Relaxed structures from a DFT study of Mn substituting for Co at the coincidence interface of B20 CoSi(001) with O-terminated α-quartz SiO2(0001)

They can include metastable forms and reference structures, such as a clean host or a free molecule. Learned potentials proposed many of the starting structures, and made any amorphous part.

A periodic cell (Co80MnO84Si116, net moment 17.8 μB), relaxed in r2SCAN with the first 53 atoms held:
281
Lattice="8.7644 0 0 -4.3822 17.5288 0 0.4487 0.4788 22.386" pbc="T T T"
Si 4.961 2.106 0.055
Si 5.24 7.024 0.192
Co 1.742 8.999 0.379
Si 0.798 11.449 0.407
Si 0.875 2.585 0.453
Si -3.545 15.672 0.505
Si 0.904 15.664 0.513
Co 1.72 0.313 0.612
Co 6.08 4.742 0.554
Co 1.71 4.808 0.555
Si 0.775 6.864 0.585
Co 6.117 9.206 0.722
Co 1.696 13.531 0.729
Co 6.09 0.322 0.773
Co -2.66 13.545 0.801
Si -0.496 4.602 1.247
Si 8.269 0.207 1.279
Si -0.508 8.976 1.32
Si 3.877 13.313 1.329
Si 3.868 0.141 1.441
Co 3.057 2.437 1.383
Si 3.843 4.599 1.356
Co -1.408 6.84 1.446
Co 3.075 6.915 1.446
Si 3.875 9.056 1.356
Co -1.292 11.284 1.366
Si -0.504 13.457 1.439
Co 7.423 2.461 1.516
Co 2.893 11.208 1.535
Co -1.381 15.606 1.588
Co 3.031 15.618 1.562
Si 5.923 9.866 20.24
Si 1.779 1.91 20.289
Si 1.935 6.838 20.293
Si 1.665 12.05 20.29
Si -2.712 14.77 20.303
Si 1.408 17.558 20.334
Si 5.902 5.007 20.362
O 5.599 11.293 20.96
O 2.257 5.487 21.055
O 2.32 0.68 21.152
O 5.605 1.396 21.216
O 0.958 2.953 21.24
O -2.026 13.551 21.185
O 5.63 6.295 21.336
O 5.339 15.816 21.296
O 1.158 16.252 21.252
O 1.503 8 21.426
O 6.083 8.739 21.401
O 1.635 10.843 21.438
O 1.351 13.187 21.415
O 6.093 3.86 21.544
Si -2.283 12.115 22.076
Co 0.821 1.557 2.698
Si 1.702 3.795 2.699
Si 6.054 3.762 2.708
Co 0.814 5.934 2.716
Co 5.185 5.911 2.681
Si 1.696 8.169 2.703
Si 6.038 8.159 2.736
Co 0.772 10.273 2.669
Co 5.19 1.566 2.771
Co 5.191 10.335 2.791
Si -2.733 12.511 2.773
Si 1.662 12.557 2.798
Co 5.148 14.694 2.801
Si -2.718 16.946 2.787
Si 1.692 16.935 2.813
Co 0.792 14.709 2.852
Si -1.328 5.947 3.537
Si 3.052 5.969 3.542
Si -1.361 10.346 3.538
Si 3.043 1.588 3.563
Si 7.446 1.584 3.58
Co -0.412 3.719 3.615
Co 3.94 3.709 3.624
Co -0.427 8.103 3.635
Co 3.945 8.093 3.649
Si 3.047 10.339 3.579
Si -1.356 14.732 3.643
Si 3.038 14.738 3.633
Co -0.448 12.463 3.67
Co 3.914 12.483 3.71
Co -0.437 16.873 3.711
Co 3.947 16.881 3.682
Co 1.731 0.28 4.937
Co 6.12 0.272 4.943
Co 1.761 4.636 4.884
Co 6.12 4.633 4.87
Si 0.872 6.766 4.941
Si 5.25 6.759 4.946
Co 6.1 9.018 4.901
Co 1.723 9.05 4.887
Co -2.665 13.413 4.937
Si 0.873 2.408 4.957
Si 5.247 2.402 4.976
Si 0.837 11.16 4.983
Si 5.249 11.169 4.989
Co 1.728 13.397 4.958
Si -3.542 15.562 5.017
Si 0.853 15.563 5.061
Si -0.5 4.598 5.741
Si 8.242 0.208 5.826
Co 3.013 2.426 5.844
Co 7.393 2.461 5.818
Si 3.884 4.575 5.771
Co -1.378 6.823 5.783
Co 3.001 6.828 5.813
Si -0.538 8.982 5.765
Si 3.86 8.959 5.777
Co -1.386 11.217 5.846
Si -0.503 13.36 5.812
Si 3.861 13.372 5.833
Si 3.847 0.208 5.852
Co 2.946 11.234 5.864
Co -1.397 15.626 5.85
Co 2.979 15.622 5.876
Co 0.773 1.535 7.098
Co 5.188 1.5 7.099
Si 1.707 3.745 7.129
Co 0.828 5.899 7.083
Co 5.197 5.898 7.088
Si 6.055 8.137 7.118
Co 0.827 10.234 7.083
Co 5.135 10.283 7.102
Si 6.094 3.722 7.218
Si 1.696 8.12 7.172
Si -2.733 12.524 7.192
Co 0.82 14.683 7.204
Co 5.15 14.707 7.163
Si -2.724 16.927 7.23
Si 1.648 16.934 7.327
Si 1.653 12.483 7.388
Si -1.392 14.63 7.822
Si 7.374 1.527 7.947
Co -0.412 3.759 7.942
Co 3.963 3.703 7.978
Si 3.05 5.946 7.957
Si -1.293 5.997 7.952
Co -0.447 8.102 7.958
Si 2.992 10.285 7.968
Si -1.256 10.4 8.024
Co 3.913 12.463 7.998
Co -0.539 12.558 8.032
Si 2.991 14.701 7.962
Si 3.15 1.586 8.07
Co 3.9 8.079 8.053
Co 3.891 16.933 8.095
Co -0.525 16.793 8.253
Co 6.181 4.744 9.248
Co 6.121 9.069 9.177
Co 1.688 0.419 9.269
Mn 1.725 4.599 9.308
Si 5.307 6.834 9.356
Co 1.748 8.926 9.409
Co -2.728 13.395 9.351
Si 0.618 2.385 9.532
Si 0.815 6.791 9.472
Co 0.65 11.127 9.522
Si 5.223 11.128 9.455
Co 1.761 16.02 9.473
Co 5.458 0.833 9.642
Co 1.967 13.417 9.585
Si -2.518 15.728 9.646
Co 7.126 2.664 9.819
Co -0.249 14.532 9.776
Si 4.062 4.736 9.95
Co 4.104 15.115 9.852
Si -0.521 9.111 10.03
Co 2.943 11.101 10.006
Co 2.942 2.534 10.219
Si -0.491 4.727 10.227
Co -1.341 7.01 10.171
Si 4.01 9.048 10.167
Si 3.296 17.734 10.197
Co 2.991 6.71 10.253
Si -1.047 12.372 10.409
Si -0.843 17.655 10.527
Si 4.077 12.95 10.592
Si 1.665 14.789 11.327
Si 5.704 2.161 11.419
Si 1.853 5.095 11.467
Si 1.613 10.06 11.467
O 4.032 8.088 11.597
O 3.821 17.705 11.781
O 4.267 2.835 11.983
O 0.164 4.971 11.977
O 7.096 6.835 12.036
O -1.316 12.082 12.018
O 0.185 14.888 12.085
O -1.136 17.089 12.07
O 4.334 12.833 12.222
O 0.165 9.964 12.289
O 2.631 14.796 12.643
O 6.499 1.885 12.834
O 2.521 9.754 12.815
O 2.518 4.565 12.861
Si -0.716 6.025 12.989
Si 7.861 1.019 13.126
Si 3.625 8.618 13.103
Si -0.573 11.151 13.118
Si -0.461 16.014 13.082
Si 3.64 3.512 13.35
Si 3.677 13.779 13.347
O 0.335 1.96 13.598
O 0.442 6.887 13.714
O 4.882 9.275 13.832
O 0.488 12.068 13.915
O 0.632 16.81 13.947
O 3.009 7.425 13.998
O 4.796 14.694 14.018
O 4.78 4.287 14.144
O 7.328 5.058 14.062
O -1.542 10.402 14.138
O -1.443 15.231 14.082
O 2.912 2.351 14.187
O 3.136 17.549 14.346
O 2.96 12.855 14.448
Si 1.437 2.036 14.795
Si 1.628 7.079 14.786
Si 6.039 9.627 14.887
Si -2.667 14.639 14.947
Si 6.12 4.569 15.003
Si 1.603 12.259 15.07
Si 1.766 17.086 15.063
O 1.499 0.595 15.499
O -2.408 13.126 15.476
O 1.84 5.731 15.632
O 6.555 8.251 15.566
O 6.543 3.202 15.739
O 1.962 10.842 15.739
O 1.23 8.296 15.765
O 2.09 15.714 15.842
O 1.095 3.199 15.862
O 5.504 10.644 16.026
O 5.63 0.723 16.061
O 5.786 5.736 16.065
O 1.042 13.299 16.178
O -2.953 15.56 16.228
Si 5.861 12.1 16.637
Si 1.424 4.563 16.668
Si 6.081 7.19 16.697
Si 1.476 9.611 16.655
Si -3.014 17.088 16.727
Si 5.992 2.116 16.81
Si 1.472 14.68 16.916
O 4.697 7.719 17.338
O 4.498 12.625 17.324
O 0.084 10.022 17.361
O 4.675 2.715 17.515
O 0.075 4.967 17.463
O 4.34 17.275 17.495
O 0.156 15.347 17.552
O 2.674 4.406 17.675
O -1.709 11.953 17.729
O -1.719 17.297 17.663
O 7.247 7.059 17.81
O 2.612 9.324 17.756
O 7.168 1.873 17.883
O 2.605 14.361 18.026
Si 3.802 8.483 18.437
Si -0.643 10.968 18.444
Si 3.772 3.59 18.533
Si -0.679 16.378 18.485
Si 8.157 0.805 18.59
Si -0.54 5.994 18.552
Si 3.773 13.375 18.553
O 0.694 1.553 19.139
O 0.342 17.446 19.134
O 4.728 9.539 19.235
O 0.46 11.854 19.233
O 4.748 4.639 19.319
O 0.663 6.774 19.271
O 4.906 14.19 19.339
O 3.202 7.412 19.465
O -1.428 10.002 19.476
O 3.055 12.271 19.515
O -1.504 15.444 19.501
O 3.045 2.638 19.582
O 7.316 5.174 19.619
O 2.913 17.567 19.725

A periodic cell (Co80MnO84Si116, net moment 3 μB), relaxed in r2SCAN with the first 53 atoms held:
281
Lattice="8.7644 0 0 -4.3822 17.5288 0 0.4487 0.4788 22.386" pbc="T T T"
Si 4.961 2.106 0.055
Si 5.24 7.024 0.192
Co 1.742 8.999 0.379
Si 0.798 11.449 0.407
Si 0.875 2.585 0.453
Si -3.545 15.672 0.505
Si 0.904 15.664 0.513
Co 1.72 0.313 0.612
Co 6.08 4.742 0.554
Co 1.71 4.808 0.555
Si 0.775 6.864 0.585
Co 6.117 9.206 0.722
Co 1.696 13.531 0.729
Co 6.09 0.322 0.773
Co -2.66 13.545 0.801
Si -0.496 4.602 1.247
Si 8.269 0.207 1.279
Si -0.508 8.976 1.32
Si 3.877 13.313 1.329
Si 3.868 0.141 1.441
Co 3.057 2.437 1.383
Si 3.843 4.599 1.356
Co -1.408 6.84 1.446
Co 3.075 6.915 1.446
Si 3.875 9.056 1.356
Co -1.292 11.284 1.366
Si -0.504 13.457 1.439
Co 7.423 2.461 1.516
Co 2.893 11.208 1.535
Co -1.381 15.606 1.588
Co 3.031 15.618 1.562
Si 5.923 9.866 20.24
Si 1.779 1.91 20.289
Si 1.935 6.838 20.293
Si 1.665 12.05 20.29
Si -2.712 14.77 20.303
Si 1.408 17.558 20.334
Si 5.902 5.007 20.362
O 5.599 11.293 20.96
O 2.257 5.487 21.055
O 2.32 0.68 21.152
O 5.605 1.396 21.216
O 0.958 2.953 21.24
O -2.026 13.551 21.185
O 5.63 6.295 21.336
O 5.339 15.816 21.296
O 1.158 16.252 21.252
O 1.503 8 21.426
O 6.083 8.739 21.401
O 1.635 10.843 21.438
O 1.351 13.187 21.415
O 6.093 3.86 21.544
Si -2.283 12.115 22.076
Co 0.819 1.566 2.693
Co 5.191 1.592 2.727
Si 1.704 3.798 2.692
Si 6.049 3.776 2.696
Co 0.817 5.93 2.724
Co 5.177 5.91 2.703
Si 1.683 8.179 2.703
Si 6.036 8.156 2.747
Co 0.755 10.279 2.705
Co 5.187 10.329 2.786
Si -2.741 12.5 2.767
Si 1.65 12.557 2.801
Co 0.793 14.721 2.843
Co 5.146 14.698 2.806
Si -2.725 16.945 2.786
Si 1.688 16.937 2.816
Si -1.333 5.95 3.537
Si -1.373 10.344 3.538
Si 3.046 1.588 3.554
Si 7.443 1.58 3.572
Co -0.412 3.712 3.623
Co 3.938 3.713 3.619
Si 3.046 5.972 3.551
Co -0.445 8.101 3.635
Co 3.931 8.099 3.638
Si 3.038 10.338 3.584
Si -1.357 14.733 3.642
Si 3.03 14.73 3.635
Co -0.475 12.461 3.677
Co 3.913 12.483 3.68
Co -0.443 16.876 3.71
Co 3.932 16.875 3.692
Co 1.735 0.276 4.936
Si 5.254 2.398 4.945
Co 1.747 4.632 4.884
Co 6.117 4.632 4.869
Si 0.865 6.773 4.942
Si 5.234 6.765 4.937
Co 1.714 9.03 4.883
Co 6.09 9.028 4.907
Co -2.664 13.392 4.929
Co 6.149 0.279 4.956
Si 0.874 2.401 4.965
Si 0.845 11.163 4.976
Si 5.221 11.163 4.988
Co 1.719 13.396 4.965
Si -3.542 15.558 5.023
Si 0.857 15.564 5.05
Si -0.504 4.601 5.739
Si 3.857 0.208 5.836
Co 3.025 2.443 5.82
Co 7.383 2.452 5.831
Si 3.873 4.581 5.763
Co -1.396 6.819 5.775
Co 2.995 6.825 5.813
Si -0.542 8.973 5.756
Si 3.846 8.963 5.778
Si -0.504 13.368 5.801
Si 3.852 13.366 5.823
Co -1.407 15.62 5.849
Si 8.254 0.196 5.85
Co -1.401 11.238 5.868
Co 2.965 11.23 5.869
Co 2.984 15.619 5.876
Co 0.772 1.534 7.119
Co 5.227 1.503 7.076
Co 0.828 5.895 7.08
Co 5.176 5.898 7.072
Si 1.675 8.123 7.149
Si 6.039 8.139 7.111
Co 0.774 10.257 7.08
Co 5.131 10.284 7.116
Si 1.705 3.735 7.153
Si 6.078 3.731 7.201
Si -2.754 12.527 7.222
Co 0.799 14.676 7.175
Co 5.143 14.698 7.165
Si -2.72 16.922 7.248
Si 1.651 12.498 7.348
Si 1.7 16.932 7.332
Co -0.426 3.76 7.933
Si 7.46 5.986 7.928
Co -0.464 8.087 7.947
Si -1.389 14.647 7.858
Si 7.396 1.516 7.991
Si 3.149 1.57 7.972
Co 3.935 3.717 7.99
Si 3.024 5.942 7.958
Si 2.98 10.304 7.959
Si -1.276 10.391 8.048
Co -0.534 12.521 8.014
Co 3.885 12.492 8.023
Si 2.939 14.678 7.959
Co 3.881 8.07 8.051
Co -0.454 16.849 8.123
Co 3.906 16.892 8.181
Co 6.174 4.737 9.223
Co 6.118 9.049 9.183
Co 1.777 0.451 9.266
Co 1.693 4.617 9.307
Si 5.305 6.829 9.335
Si 0.803 6.796 9.437
Co 1.724 8.931 9.364
Co -2.707 13.398 9.361
Si 0.628 2.403 9.522
Co 0.674 11.118 9.487
Si 5.234 11.121 9.463
Co 1.723 15.982 9.481
Co 5.416 0.862 9.63
Co 1.774 13.324 9.644
Si -2.693 15.751 9.659
Co 7.113 2.674 9.85
Co -0.447 14.885 9.881
Co 3.996 14.958 9.875
Si 4.063 4.791 9.97
Si -0.526 9.083 10.026
Co 2.95 11.068 10.022
Co -1.332 6.978 10.146
Si -0.505 4.707 10.212
Co 2.936 6.726 10.233
Si 4.001 9.046 10.158
Si 3.171 17.65 10.222
Mn 3.113 2.496 10.299
Si -0.838 12.605 10.395
Si -0.764 17.305 10.48
Si 4.092 12.866 10.646
Si 1.908 5.131 11.443
Si 1.615 14.795 11.355
Si 5.737 2.088 11.464
Si 1.62 10.037 11.454
O 4.021 8.063 11.577
O 3.812 17.667 11.761
O 0.218 4.962 11.925
O 7.115 6.79 12.014
O -1.192 12.208 11.969
O 4.285 2.684 12.084
O -1.099 17.069 12.111
O 0.148 9.998 12.239
O 4.341 12.761 12.275
O 0.225 14.874 12.264
O 2.697 14.794 12.587
O 2.546 4.49 12.802
O 2.472 9.674 12.824
O 6.553 1.846 12.871
Si -0.678 5.997 12.959
Si 7.913 0.975 13.128
Si 3.619 8.577 13.091
Si -0.561 11.203 13.072
Si -0.437 16.045 13.183
Si 3.7 13.778 13.349
Si 3.671 3.485 13.383
O 0.399 1.913 13.578
O 0.471 6.871 13.683
O 4.867 9.259 13.812
O 0.51 12.047 13.931
O 7.384 5.016 14.031
O 3.036 7.371 13.994
O -1.602 10.468 14.035
O 4.842 14.691 13.986
O 0.658 16.884 14.003
O 4.817 4.311 14.114
O -1.422 15.312 14.214
O 2.939 2.389 14.294
O 3.198 17.515 14.361
O 2.956 12.907 14.477
Si 1.447 2.026 14.823
Si 1.642 7.062 14.775
Si 6.033 9.663 14.839
Si 6.156 4.587 14.98
Si -2.674 14.662 14.987
Si 1.613 12.267 15.086
Si 1.82 17.098 15.099
O 1.514 0.584 15.517
O 6.583 8.312 15.548
O -2.397 13.15 15.503
O 1.823 5.708 15.62
O 1.253 8.296 15.737
O 6.549 3.236 15.757
O 1.989 10.849 15.75
O 1.044 3.183 15.878
O 2.104 15.705 15.854
O 5.832 5.79 16.001
O 5.496 10.671 15.982
O 5.719 0.737 16.108
O 1.033 13.294 16.197
O -3.046 15.553 16.268
Si 1.491 9.606 16.644
Si 5.861 12.104 16.638
Si 1.406 4.55 16.67
Si 6.11 7.233 16.666
Si -3.045 17.089 16.748
Si 6.013 2.153 16.836
Si 1.47 14.677 16.926
O 4.721 7.728 17.326
O 4.499 12.617 17.332
O 0.097 10.011 17.354
O 4.668 2.721 17.511
O 0.068 4.973 17.467
O 4.301 17.324 17.484
O 0.154 15.354 17.552
O 2.663 4.395 17.669
O 2.622 9.307 17.746
O -1.709 11.929 17.725
O -1.746 17.278 17.684
O 7.268 7.083 17.785
O 7.168 1.947 17.941
O 2.601 14.357 18.039
Si 3.813 8.474 18.431
Si -0.636 10.952 18.439
Si 3.767 3.591 18.534
Si -0.542 6.011 18.547
Si -0.683 16.375 18.493
Si 8.145 0.84 18.603
Si 3.773 13.373 18.558
O 0.701 1.559 19.137
O 0.339 17.448 19.135
O 4.729 9.535 19.234
O 0.464 11.844 19.23
O 4.745 4.638 19.32
O 0.662 6.782 19.273
O 4.908 14.193 19.336
O 3.204 7.402 19.455
O -1.425 9.993 19.476
O 3.059 12.269 19.522
O -1.492 15.434 19.513
O 3.047 2.638 19.586
O 7.306 5.194 19.608
O 2.912 17.578 19.728

A periodic cell (Co80MnO84Si116, net moment 10.9 μB), relaxed in r2SCAN with the first 53 atoms held:
281
Lattice="8.7644 0 0 -4.3822 17.5288 0 0.4487 0.4788 22.386" pbc="T T T"
Si 4.961 2.106 0.055
Si 5.24 7.024 0.192
Co 1.742 8.999 0.379
Si 0.798 11.449 0.407
Si 0.875 2.585 0.453
Si -3.545 15.672 0.505
Si 0.904 15.664 0.513
Co 1.72 0.313 0.612
Co 6.08 4.742 0.554
Co 1.71 4.808 0.555
Si 0.775 6.864 0.585
Co 6.117 9.206 0.722
Co 1.696 13.531 0.729
Co 6.09 0.322 0.773
Co -2.66 13.545 0.801
Si -0.496 4.602 1.247
Si 8.269 0.207 1.279
Si -0.508 8.976 1.32
Si 3.877 13.313 1.329
Si 3.868 0.141 1.441
Co 3.057 2.437 1.383
Si 3.843 4.599 1.356
Co -1.408 6.84 1.446
Co 3.075 6.915 1.446
Si 3.875 9.056 1.356
Co -1.292 11.284 1.366
Si -0.504 13.457 1.439
Co 7.423 2.461 1.516
Co 2.893 11.208 1.535
Co -1.381 15.606 1.588
Co 3.031 15.618 1.562
Si 5.923 9.866 20.24
Si 1.779 1.91 20.289
Si 1.935 6.838 20.293
Si 1.665 12.05 20.29
Si -2.712 14.77 20.303
Si 1.408 17.558 20.334
Si 5.902 5.007 20.362
O 5.599 11.293 20.96
O 2.257 5.487 21.055
O 2.32 0.68 21.152
O 5.605 1.396 21.216
O 0.958 2.953 21.24
O -2.026 13.551 21.185
O 5.63 6.295 21.336
O 5.339 15.816 21.296
O 1.158 16.252 21.252
O 1.503 8 21.426
O 6.083 8.739 21.401
O 1.635 10.843 21.438
O 1.351 13.187 21.415
O 6.093 3.86 21.544
Si -2.283 12.115 22.076
Co 0.82 1.562 2.699
Si 1.706 3.791 2.691
Si 6.045 3.77 2.701
Co 0.808 5.93 2.725
Co 5.182 5.911 2.696
Si 1.689 8.187 2.707
Si 6.037 8.161 2.746
Co 0.76 10.274 2.702
Co 5.189 1.571 2.767
Co 5.192 10.338 2.791
Si -2.735 12.514 2.78
Si 1.653 12.55 2.797
Co 0.796 14.713 2.844
Co 5.148 14.7 2.805
Si -2.729 16.944 2.796
Si 1.691 16.934 2.814
Si -1.338 5.951 3.541
Si -1.365 10.356 3.541
Si 3.04 1.595 3.562
Si 7.449 1.587 3.581
Co -0.408 3.725 3.622
Co 3.939 3.716 3.628
Si 3.057 5.974 3.551
Co -0.445 8.099 3.634
Co 3.934 8.104 3.636
Si 3.033 10.338 3.578
Si -1.354 14.73 3.647
Si 3.034 14.728 3.631
Co -0.456 12.479 3.682
Co 3.898 12.487 3.711
Co -0.436 16.882 3.704
Co 3.927 16.873 3.703
Co 1.74 0.28 4.947
Co 6.137 0.277 4.942
Co 1.747 4.646 4.874
Co 6.122 4.635 4.877
Si 0.865 6.781 4.947
Si 5.238 6.767 4.935
Co 1.715 9.036 4.897
Co 6.094 9.024 4.904
Co -2.668 13.415 4.946
Si 0.879 2.407 4.959
Si 5.249 2.407 4.971
Si 0.835 11.155 4.983
Si 5.239 11.177 4.988
Co 1.729 13.404 4.979
Si -3.534 15.564 5.018
Si 0.851 15.569 5.044
Si -0.501 4.608 5.743
Si 3.864 0.219 5.846
Si 8.25 0.209 5.847
Co 3.019 2.443 5.845
Co 7.392 2.466 5.823
Si 3.877 4.587 5.759
Co -1.393 6.83 5.784
Co 2.996 6.826 5.819
Si -0.536 8.988 5.762
Si 3.852 8.963 5.774
Si -0.514 13.358 5.818
Si 3.864 13.371 5.833
Co -1.395 11.225 5.85
Co 2.951 11.245 5.863
Co -1.382 15.64 5.856
Co 2.952 15.637 5.88
Co 5.21 1.506 7.095
Co 0.771 1.557 7.104
Si 1.7 3.75 7.141
Co 0.822 5.901 7.091
Co 5.185 5.905 7.075
Si 6.041 8.14 7.118
Co 0.806 10.252 7.106
Co 5.136 10.286 7.11
Si 6.083 3.73 7.205
Si 1.679 8.128 7.158
Si -2.74 12.542 7.209
Co 0.798 14.684 7.181
Co 5.151 14.726 7.15
Si -2.71 16.964 7.206
Si 1.648 12.481 7.4
Si 1.664 16.94 7.369
Si -1.421 14.65 7.835
Si 7.456 6.005 7.943
Si 2.967 14.688 7.947
Si 7.398 1.533 7.975
Co 3.941 3.737 7.973
Co -0.417 3.779 7.952
Si 3.028 5.947 7.951
Co -0.463 8.113 7.96
Si 2.99 10.296 7.952
Si -1.283 10.39 7.993
Co 3.91 12.479 8.01
Si 3.179 1.6 8.052
Co 3.888 8.066 8.056
Co -0.548 12.572 8.062
Co 3.942 16.922 8.156
Co -0.52 16.785 8.255
Co 1.714 0.482 9.245
Co 6.166 4.737 9.236
Co 6.11 9.059 9.185
Co 1.692 4.645 9.296
Si 5.298 6.824 9.355
Co 1.732 8.941 9.374
Co -2.734 13.415 9.395
Si 0.689 2.452 9.538
Si 0.808 6.819 9.463
Si 5.185 11.112 9.456
Si -2.798 15.792 9.507
Co 1.816 16.019 9.497
Co 5.444 0.85 9.637
Co 0.608 11.134 9.55
Co 1.933 13.365 9.583
Co 7.146 2.682 9.841
Si 4.037 4.736 9.941
Co 3.968 14.965 9.876
Si -0.53 9.106 10.037
Co 2.93 11.078 10.006
Mn -0.326 14.571 9.982
Co -1.338 6.993 10.147
Co 3.046 2.516 10.215
Si -0.516 4.738 10.209
Co 2.961 6.698 10.242
Si 3.985 9.037 10.161
Si 3.241 17.716 10.211
Si -1.258 12.085 10.396
Si -0.858 17.652 10.515
Si 4.033 12.888 10.665
Si 1.796 14.777 11.33
Si 5.707 2.155 11.421
Si 1.883 5.128 11.444
Si 1.644 10.055 11.481
O 4.022 8.059 11.582
O 3.837 17.716 11.767
O 0.192 4.952 11.919
O 4.275 2.832 11.993
O 7.102 6.795 12.026
O -1.395 11.969 12.045
O 0.233 14.858 12.031
O -1.149 17.015 12.031
O 0.206 9.942 12.316
O 4.313 12.767 12.288
O 2.627 14.761 12.732
O 6.496 1.866 12.839
O 2.521 4.554 12.828
O 2.558 9.741 12.826
Si -0.697 5.991 12.966
Si -0.438 15.969 13.049
Si 7.866 1.012 13.121
Si 3.654 8.596 13.098
Si -0.557 11.113 13.14
Si 3.643 3.514 13.348
Si 3.689 13.744 13.407
O 0.335 1.954 13.6
O 0.477 6.841 13.68
O 4.939 9.241 13.796
O 0.497 12.085 13.888
O 0.645 16.788 13.902
O 7.355 5.015 14.037
O 3.035 7.413 14.008
O 4.829 14.665 14.033
O 4.781 4.298 14.138
O -1.397 15.161 14.052
O 2.91 2.362 14.193
O -1.475 10.357 14.204
O 3.143 17.529 14.334
O 2.974 12.841 14.526
Si 1.436 2.03 14.797
Si 1.643 7.057 14.774
Si 6.059 9.599 14.892
Si -2.623 14.607 14.945
Si 6.138 4.548 14.984
Si 1.765 17.065 15.037
Si 1.584 12.253 15.079
O 1.502 0.586 15.494
O -2.384 13.095 15.482
O 1.847 5.711 15.626
O 6.56 8.224 15.578
O 6.54 3.173 15.714
O 1.218 8.271 15.744
O 1.912 10.823 15.735
O 2.075 15.696 15.824
O 1.088 3.186 15.868
O 5.617 0.703 16.031
O 5.49 10.622 16.009
O 5.823 5.709 16.057
O 1.006 13.29 16.183
O -2.89 15.55 16.214
Si 1.468 9.578 16.648
Si 5.868 12.068 16.635
Si 1.433 4.548 16.669
Si 6.091 7.161 16.703
Si -2.99 17.075 16.72
Si 5.996 2.088 16.789
Si 1.467 14.667 16.911
O 4.706 7.676 17.347
O 4.517 12.602 17.333
O 0.091 9.966 17.392
O 4.695 2.693 17.521
O 0.092 4.954 17.476
O 4.368 17.238 17.503
O 0.167 15.343 17.568
O 2.695 4.389 17.659
O 2.635 9.298 17.719
O -1.699 11.908 17.719
O -1.699 17.303 17.656
O 7.187 1.833 17.842
O 7.256 7.042 17.816
O 2.618 14.343 18
Si 3.814 8.468 18.43
Si 3.786 3.575 18.528
Si -0.631 10.94 18.451
Si 3.782 13.364 18.549
Si -0.673 16.379 18.488
Si 8.169 0.781 18.581
Si -0.532 5.981 18.559
O 0.694 1.545 19.139
O 0.341 17.452 19.136
O 4.742 9.533 19.217
O 0.468 11.845 19.226
O 4.755 4.632 19.314
O 0.667 6.773 19.271
O 4.907 14.19 19.335
O 3.203 7.416 19.47
O -1.417 9.995 19.5
O 3.056 12.271 19.517
O -1.507 15.449 19.5
O 3.046 2.634 19.579
O 7.322 5.166 19.625
O 2.912 17.561 19.718
